formula & case & method & remark & result \\
\hline
low-density a-InGaZnO4 model with ρ = 5.24 g·cm⁻³ & O atom (neighbours Zn at 1.95 Å (which has 4 O), Zn at 1.95 Å (4 O), In at 2.16 Å (5 O), In at 2.29 Å (4 O); 4.57 Å from the defect) at an O vacancy holding one H (charge 0; as H on metal; the missing O was bonded to 1 In, 1 Ga and 1 Zn; nearest metals Zn at 1.9 Å, In at 2.3 Å, Ga at 3.2 Å, In at 3.7 Å and In at 3.8 Å) & r2SCAN meta-GGA & not checked against measurements; a learned potential made the glass; it may ionize in a larger cell; this form is never the stable one in HSE06 & isotropic ¹⁷O hyperfine coupling -97.0 MHz; principal ¹⁷O hyperfine value (smallest in size) -95.0 MHz; principal ¹⁷O hyperfine value (middle in size) -96.0 MHz; principal ¹⁷O hyperfine value (largest in size) -99.0 MHz \\
clean Mo(110) & reaction BuPO3H2 → C4H10O3P* + H* (by C-H scission; BuPO3H2 = butylphosphonic acid), cell footprint 1.12 nm², gas pressure set to 10 Pa & transition-state theory on r2SCAN+rVV10 & this method missed its lab check on sticking probabilities; with estimated vibrations & log10 of the prefactor of the reaction from the adsorbed state in s⁻¹ (250 °C) 12.9; log10 of the rate constant of the reaction from the adsorbed state in s⁻¹ (250 °C) 6.8 \\
amorphous SiO2 with a surface OH concentration of 4.1 × 10¹⁴ cm⁻² & etch step (*O)3Si(OH) + HF(g) → (*O)3SiF + H2O(g) (HF replacing OH), starting geometry around one Si atom: Si-O bonds of 1.60, 1.63, 1.64 and 1.64 Å, in a cell of 1.45 nm² & HSE06-D3(BJ)//r2SCAN+rVV10 & not checked against measurements; one patch of a glass that a learned potential made; one site of one small amorphous model; the surface is metastable, as it has a lower form & adsorption energy before reaction (negative if bound) -0.53 eV; reaction energy (from the separated reactants to the separated products) -0.24 eV; reaction energy (from the separated reactants to the separated products, at the best site found) -0.27 eV; reaction energy (from the separated reactants to the adsorbed products, before desorption) -0.42 eV; desorption energy of the gaseous product 0.19 eV \\
the reaction cyclo[C(CHCH)CCHCHCHCH]* → cyclo[C(CCH)CCHCHCHCH]* + H* on Ru(10-15) & - & RPBE//rev-vdW-DF2 & not checked against measurements & reaction energy (each species adsorbed separately) -0.41 eV \\
hydroxylated monoclinic HfO2(001) surface with a bridging OH density of 7.6 nm⁻² & reaction O-H* + Si2Cl6 → O-Si(SiCl3)Cl2* + HCl (first ligand exchange; SiCl3 = trichlorosilyl), 1.06 nm² slab cell & r2SCAN+rVV10 & - & zero-point correction to the activation barrier (from the adsorbed state) -0.02 eV; zero-point correction to the transition-state energy (relative to the separated reactants) 0.02 eV; zero-point correction to the adsorption energy before reaction 0.04 eV \\